DFT-r2SCAN run on Sr2AgHgBi2 [P3m1], +1.5% biaxial strain in the (0001) plane, other dimensions held finished: density of states within about 0.4 eV of the Fermi energy = 0.235 states/eV per atom, E_strain = 4.738 meV per atom, half-trace of the in-plane stress tensor (compression negative) = 1.526 GPa
r²SCAN+SOC run on orthorhombic Bi2PZr3 [Cmcm, orthorhombic] (remark: doubtful: it includes the strain energy of another functional's geometry) finished: ΔE_f = -0.73 eV per atom